Q: What does PBEsol give for LaRu₂In₂B (No. 123)?
A: The density of states within about 0.2 eV of the Fermi level is 0.354 states/eV per atom, the shear modulus (Hill average) is 86.50 GPa, the Young's modulus (Hill average) is 214.2 GPa, the elastic constant C11 is 298.4 GPa, the elastic constant C12 is 75.68 GPa and the elastic constant C13 is 69.60 GPa.

Task: estimate the HISS result for Ca₂BiSb₂ (No. 71).
Answer: density of states within about 0.2 eV of the Fermi level 0.322 states/eV per atom

Task: estimate the HSE12s+SOC result for TaMoGa (No. 107).
Answer: density of states within about 0.2 eV of the Fermi level 0.187 states/eV per atom and mean Fermi velocity 3.966 10⁵ m/s

Task: estimate the SG4 result for La₂CdCu (No. 6) (on the lattice of La2AuCu).
Answer: density of states within about 0.2 eV of the Fermi level 1.045 states/eV per atom and mean Fermi velocity 2.485 10⁵ m/s

Task: estimate the LDA result for AuCuSi (No. 216).
Answer: density of states within about 0.2 eV of the Fermi level 0.351 states/eV per atom and mean Fermi velocity 11.34 10⁵ m/s

Q: What does r2SCAN give for Ta2VCo2Ru (C2/m)?
A: The density of states within about 0.2 eV of the Fermi level is 1.014 states/eV per atom.

Q: What does LAK give for A15 Zr₃Sn?
A: The density of states within about 0.2 eV of the Fermi level is 1.334 states/eV per atom.

Task: estimate the WC result for MoPtAl₂ (No. 123) (-3% biaxial strain in the (001) plane).
Answer: density of states within about 0.2 eV of the Fermi level 0.771 states/eV per atom and mean Fermi velocity 2.942 10⁵ m/s